wurtzite GaN [P63mc], Sr on Ga's site, charge -1, no free-carrier scattering, averaged over directions / PBEsol (partly with r2SCAN force constants) + T-matrix and Boltzmann transport (remark: the same calculation in r2SCAN missed its lab check on dopants that give free carriers; the defect's scattering is probably a little low; from a small supercell, whose images affect the defect strongly) / concentration of defects at which the phonon thermal conductivity at 300 K falls by 10% 3.6e+18 cm⁻³ / concentration of defects at which the phonon thermal conductivity at 300 K falls by 50% 6.6e+19 cm⁻³
α-Al2O3 [R-3c], F on O's site, charge +1, no free-carrier scattering, averaged over directions / PBEsol (partly with r2SCAN force constants) + T-matrix and Boltzmann transport (remark: the same calculation in r2SCAN missed its lab check on dopants that give free carriers; the defect's scattering is probably a little low) / concentration of defects at which the phonon thermal conductivity at 300 K falls by 10% 1.7e+20 cm⁻³
zinc-blende aluminum arsenide [F-43m, No. 216], lithium-for-aluminum substitution, charge -2, no free-carrier scattering / PBEsol (partly with r2SCAN force constants) + T-matrix and Boltzmann transport (remark: the same calculation in r2SCAN missed its lab check on dopants that give free carriers; the defect's scattering is probably a little low; the change in the bonds probably reaches beyond the atoms calculated) / concentration of defects at which the phonon thermal conductivity at 300 K falls by 10% 5.3e+18 cm⁻³ / concentration of defects at which the phonon thermal conductivity at 300 K falls by 50% 7.2e+19 cm⁻³
c-silicon, interstitial chlorine atom, charge +1, no free-carrier scattering / HSE06 (partly with r2SCAN force constants) + T-matrix and Boltzmann transport (remark: the same calculation in r2SCAN missed its lab check on dopants that give free carriers; from a small supercell, whose images affect the defect strongly; rough, as an atom is too loosely held to be harmonic) / concentration of defects at which the phonon thermal conductivity at 300 K falls by 10% 1e+19 cm⁻³ / concentration of defects at which the phonon thermal conductivity at 300 K falls by 50% 1.6e+20 cm⁻³
C [Fd-3m], As on C's site, charge +1, no free-carrier scattering / HSE06 (partly with r2SCAN force constants) + T-matrix and Boltzmann transport (remark: the same calculation in r2SCAN missed its lab check on dopants that give free carriers; from a small supercell, whose images affect the defect strongly) / concentration of defects at which the phonon thermal conductivity at 300 K falls by 10% 1.3e+18 cm⁻³ / concentration of defects at which the phonon thermal conductivity at 300 K falls by 50% 2.1e+19 cm⁻³
zinc-blende Ge0.5Si0.5 [F-43m, No. 216], rhenium-for-germanium substitution, ordered model, charge -1, no free-carrier scattering / PBEsol (partly with r2SCAN force constants) + T-matrix and Boltzmann transport (remark: the same calculation in r2SCAN missed its lab check on dopants that give free carriers; the real, disordered material conducts heat much less well) / concentration of defects at which the phonon thermal conductivity at 300 K falls by 10% 2.5e+18 cm⁻³ / concentration of defects at which the phonon thermal conductivity at 300 K falls by 50% 5.2e+19 cm⁻³
3C-silicon carbide, strontium-for-silicon substitution, charge +2, 2 unpaired electrons, no free-carrier scattering / HSE06 (partly with r2SCAN force constants) + T-matrix and Boltzmann transport (remark: the same calculation in r2SCAN missed its lab check on dopants that give free carriers; the defect's scattering is probably a little low; leaves out scattering by the defect's spin or reorientation; may not be converged in the phonon mesh; from a small supercell, whose images affect the defect strongly) / concentration of defects at which the phonon thermal conductivity at 300 K falls by 10% 2.2e+18 cm⁻³ / concentration of defects at which the phonon thermal conductivity at 300 K falls by 50% 3.8e+19 cm⁻³
indium gallium zinc oxide (ZnInGaO4) [R3m, No. 160], tantalum-for-indium substitution, ordered model, charge +2, no free-carrier scattering, averaged over directions / PBEsol (partly with r2SCAN force constants) + T-matrix and Boltzmann transport (remark: the same calculation in r2SCAN missed its lab check on dopants that give free carriers; the defect's scattering is probably a little low; the real, disordered material conducts heat much less well) / concentration of defects at which the phonon thermal conductivity at 300 K falls by 10% 4e+19 cm⁻³ / concentration of defects at which the phonon thermal conductivity at 300 K falls by 50% 9.1e+20 cm⁻³
BN [F-43m], Na on B's site, charge +1, 3 unpaired electrons, no free-carrier scattering / r2SCAN + T-matrix and Boltzmann transport (remark: this method missed its lab check on dopants that give free carriers; the defect's scattering is probably a little low; leaves out scattering by the defect's spin or reorientation) / concentration of defects at which the phonon thermal conductivity at 300 K falls by 10% 3.6e+18 cm⁻³ / concentration of defects at which the phonon thermal conductivity at 300 K falls by 50% 6.2e+19 cm⁻³
cubic boron phosphide, beryllium-for-boron substitution, charge -1, no free-carrier scattering / r2SCAN + T-matrix and Boltzmann transport (remark: this method missed its lab check on dopants that give free carriers) / concentration of defects at which the phonon thermal conductivity at 300 K falls by 10% 2.4e+19 cm⁻³ / concentration of defects at which the phonon thermal conductivity at 300 K falls by 50% 3.9e+20 cm⁻³
2H-aluminum nitride, tungsten-for-aluminum substitution, charge +3, no free-carrier scattering, averaged over directions / r2SCAN + T-matrix and Boltzmann transport (remark: this method missed its lab check on dopants that give free carriers; the defect's scattering is probably a little low) / concentration of defects at which the phonon thermal conductivity at 300 K falls by 10% 1.4e+18 cm⁻³ / concentration of defects at which the phonon thermal conductivity at 300 K falls by 50% 2.4e+19 cm⁻³
wurtzite zinc oxide [P6_3mc, No. 186], arsenic-for-oxygen substitution, charge -1, no free-carrier scattering, averaged over directions / r2SCAN + T-matrix and Boltzmann transport (remark: this method missed its lab check on dopants that give free carriers; the defect's scattering is probably a little low) / concentration of defects at which the phonon thermal conductivity at 300 K falls by 10% 8.7e+18 cm⁻³ / concentration of defects at which the phonon thermal conductivity at 300 K falls by 50% 1.6e+20 cm⁻³
magnesium oxide (MgO) [Fm-3m, No. 225], zinc-for-magnesium substitution, neutral / HSE06 (partly with r2SCAN force constants) + T-matrix and Boltzmann transport (remark: the same calculation in r2SCAN missed its lab check) / concentration of defects at which the phonon thermal conductivity at 300 K falls by 10% 5.5e+19 cm⁻³
α-Ga2O3 [R-3c], vacancy on Ga's site, charge -3, no free-carrier scattering, averaged over directions / HSE06 (partly with r2SCAN force constants) + T-matrix and Boltzmann transport (remark: the same calculation in r2SCAN missed its lab check on dopants that give free carriers; the defect's scattering is probably a little low; the change in the bonds probably reaches beyond the atoms calculated; a lower structure may have been missed; this charge state may not be the stable one) / concentration of defects at which the phonon thermal conductivity at 300 K falls by 10% 3.9e+19 cm⁻³ / concentration of defects at which the phonon thermal conductivity at 300 K falls by 50% 6.5e+20 cm⁻³
rutile tin dioxide [P4_2/mnm, No. 136], molybdenum-for-tin substitution, charge +2, no free-carrier scattering, averaged over directions / HSE06 (partly with r2SCAN force constants) + T-matrix and Boltzmann transport (remark: the same calculation in r2SCAN missed its lab check on dopants that give free carriers; the defect's scattering is probably a little low; the change in the bonds probably reaches beyond the atoms calculated) / concentration of defects at which the phonon thermal conductivity at 300 K falls by 10% 2e+19 cm⁻³ / concentration of defects at which the phonon thermal conductivity at 300 K falls by 50% 2.9e+20 cm⁻³
β-silicon nitride, interstitial hydrogen atom, charge +1, no free-carrier scattering, averaged over directions / PBEsol (partly with r2SCAN force constants) + T-matrix and Boltzmann transport (remark: the same calculation in r2SCAN missed its lab check on dopants that give free carriers; the defect's scattering is probably a little low; this method makes the pure crystal's conductivity far too high; a defect's relative effect may be much too large) / concentration of defects at which the phonon thermal conductivity at 300 K falls by 10% 6.6e+19 cm⁻³